Simulation summary

crystal & system & method & remark & adsorption energy before reaction (negative if bound) [eV] & energy of the separated products relative to the separated reactants [eV] & pre-desorption reaction energy, from separated reactants to adsorbed products [eV] & energy cost of desorbing the gaseous product from the surface [eV] \\
\hline
H-covered Si(110) & reaction PH3(g) + H* → PH2* + H2(g) (exchange with a surface group; the two bonds swap partners) at a surface Si atom, 1.25 nm² surface cell & r2SCAN+rVV10 & not checked against measurements & -0.14 & -0.17 & -0.19 & 0.03 \\